crystal	case	theory	Wiberg bond order of the Ni–N(amine) bond	nickel–hydroxo Wiberg bond order (WBO)	smallest WBI between Ni and a coordinated water molecule	largest Ni–O(water) Wiberg bond index
aqueous [Ni(NH2OH)(OH)(H2O)4]⁺	octahedral, triplet, ligand bound by 1 amine N, protonated at O on N; ligand, in any protonation state: hydroxylamine	ωB97M-V/SMD//B3LYP-D4 with no outer waters	0.23	0.26	0.14	0.15